Within r²SCAN+rVV10, C7H5ClN4O (P2_1/c) is found to have a m_e* at 16° from a of 4.1 m_e, a b-axis electron effective mass of 8.2 m_e and an effective electron mass at 16° to the ab-plane normal of 8.4 m_e.
Ba5(PO4)3Br (P63/m) was studied in r2SCAN meta-GGA, where its m_e* (∥ ab) equals 0.94 m_e and its electron m* (∥ c) equals 0.44 m_e.
Ba2PdBr6 (P21/c) was studied in r²SCAN+rVV10, where its effective electron mass at 17° to the ab-plane normal equals 4.7 m_e, its m_e* at 17° from a equals 18 m_e and its b-axis electron effective mass equals 31 m_e.
Within r2SCAN meta-GGA, Cs2SrP2O7 (C2/c) is found to have an effective electron mass at 12° to the ab-plane normal of 0.41 m_e, a m_e* at 12° from a of 0.50 m_e and a b-axis electron effective mass of 0.52 m_e.
Rb4Ce3ScS8 (R-3m) was studied in r²SCAN+rVV10, where its m_e* (∥ ab) equals 0.77 m_e and its electron m* (∥ c) equals 1.1 m_e.
SrEu(CN2)I2 (Cm) was studied in r2SCAN meta-GGA, where its b-axis electron effective mass equals 0.47 m_e, its effective electron mass at 14° to the ab-plane normal equals 1.0 m_e and its m_e* at 14° from a equals 1.7 m_e.
Within r2SCAN meta-GGA, Li5NbO5 (C2/c) is found to have a b-axis electron effective mass of 0.97 m_e, an effective electron mass at 2° to the ab-plane normal of 1.1 m_e and a m_e* at 2° from a of 1.2 m_e.
SrBi2O4 (R-3m) was studied in r²SCAN+rVV10, where its m_e* (∥ ab) equals 1.1 m_e and its electron m* (∥ c) equals 42 m_e.